Compound; Symmetry; Case; Theory; Remark; Substitution energy [eV]
Nb₂Cu₃O₈; P-1; Nb-site vanadium, 1 in 4; r2SCAN meta-GGA; not the ground state; 1.43
CsRbAg2HfSe4; P2; Sc substituting for Hf, 1 in 4; r2SCAN meta-GGA; -; 0.62
AgLaSb; P6₃/mmc; Sb-site Bi, 1 in 12; r2SCAN meta-GGA; -; 0.49
TaW2SnS8; -; Se substituting for S (next to 3 W) in a sheet, 1 in 32; r2SCAN+SOC; doubtful: it includes the strain energy of another functional's geometry; 0.42
Ir₄ZrCaSi₄; P4/mmm; Ir-site Ru, 1 in 12; r2SCAN meta-GGA; -; 0.39
Lu₂C₃N₆; R32; N-site Ge, 1 in 18; r2SCAN+rVV10; -; 4.39
B11 TiAu; P4/nmm; Ga substituting for Ti, 1 in 16; HSE06 hybrid DFT; -; 0.67
ST12 Ge; -; substitutional Br atom (site 1 of 2), 1 in 48; BEEF-vdW; doubtful: it includes the strain energy of another functional's geometry; 0.72
AlCuRh₂; P4/mmm; Al-site Hg, 1 in 8; r2SCAN meta-GGA; doubtful; 3.36
hexagonal LiO; P63/mmc; Fe substituting for Li (site 1 of 2), 1 in 36; r2SCAN meta-GGA; -; 3.02
W2MoVTe8; P3m1; Bi substituting for Te (site 3 of 8), 1 in 24; SCAN+rVV10; doubtful: it includes the strain energy of another functional's geometry; 1.30
Sn₂Ir; Fm-3m; Sn-site Sb, 1 in 16; vdW-DF3-opt2; -; 0.08
Cu₈Rh; I4/mmm; Cu-site Li (next to 10 Cu and 2 Rh), 1 in 24; r2SCAN meta-GGA; -; -0.17
Al₂InBP₄; R3m; Al-site Ga (site 1 of 2), 1 in 8; r2SCAN+rVV10; -; 0.46
CuBC₄N₄; P-43m; N-site Cl, 1 in 16; SevenNet-0+D3(BJ) (machine-learned potential); -; 1.85
HfAt₄; P-1; Hf-site vanadium, 1 in 6; rVV10; -; 2.29
GaInBAs₃; Imm2; In-site Cd, 1 in 5; HSE06 hybrid DFT; -; 0.59
Cr₄Nb₄CN₃; Amm2; N-site O (site 2 of 2), 1 in 6; HSE06 hybrid DFT; -; -1.54
AuZr₃Hf₃Sb₂; P31m; Sb-site Pb, 1 in 6; PET-OMat-S (machine-learned potential); -; 1.27
CuZr₂S₄; I4₁/amd; Cu-site Au, 1 in 4; rSCAN; doubtful: it includes the strain energy of another functional's geometry; 1.10
Fe₃Ge; Fm-3m; Fe-site Au (next to 8 Fe), 1 in 24; N12; doubtful: it includes the strain energy of another functional's geometry; 1.72
Ti2Si3; P63/mmc; W substituting for Ti, 1 in 16; r2SCAN meta-GGA; -; 1.38
Al₂PdLa₂; C2/m; Al-site Ga (4-fold site), 1 in 12; DFT (PBEsol); -; -0.19
AuNi₄La₂Sb₃; P-4m2; Au-site Hg, 1 in 4; r2SCAN meta-GGA; -; 0.41
Sr3Ag2Zn2P4; P-3m1; Te substituting for P (3-fold site), 1 in 12; HSE06 hybrid DFT; -; 0.54
Al₄NP₃; R3m; P-site As (site 3 of 3), 1 in 12; r2SCAN-L; doubtful: it includes the strain energy of another functional's geometry; 0.52
ZrIr2Pd; P4/mmm; W substituting for Zr, 1 in 8; TM; doubtful: it includes the strain energy of another functional's geometry; 1.95
Zn₂Ni₆C; Fm-3m; Zn-site Ag, 1 in 8; SevenNet-0 (machine-learned potential); -; 1.23
RuY₇I₁₂; R-3; Y-site Lu (6-fold site), 1 in 14; r2SCAN meta-GGA; -; 0.39
Y₆Ge₂SbSe₃; P-1; Se-site S (site 2 of 2), 1 in 12; DFT (PBEsol); -; -0.25
Hf₃N₂O₃; Cm; N-site Se (site 1 of 4), 1 in 8; HSE06 hybrid DFT; doubtful: it includes the strain energy of another functional's geometry; 3.79
Al₂NiO₄; I4₁/amd; Ni-site Sn, 1 in 4; MS-B86bl; doubtful: it includes the strain energy of another functional's geometry; -0.01